Compound, System, Functional, Site-projected magnetic moment of the Si (atomic spheres) at 71.06 fs [Bohr magnetons], Site-projected magnetic moment of the Si (atomic spheres) at 90.51 fs [Bohr magnetons], Site-projected magnetic moment of the Si (atomic spheres) at 113 fs [Bohr magnetons]
"bare NiSi(010), in the setting Pnma, whose b is the shortest axis", "recoil ejection of Si from the surface, kick 25° from the outward normal at a random open azimuth to the Si atom, which has 4 Si-Ni and 1 Si-Si bonds to the surface and lies 0.01 Å below the highest atom, 1.13 nm² cell at 0 K, one trajectory after a recoil of 9.137 eV", r2SCAN molecular dynamics, 0.52, 0.54, 0.56